tetragonal SnO2 (tin(IV) oxide) (P42/mnm), rutile-type structure, shear on (010) along [001], other stresses relaxed by RPBE (remark: the same calculation in r2SCAN missed its lab check; another distortion may set in much earlier) => ideal shear strength (ISS) taken as the first peak in true stress 17.7 GPa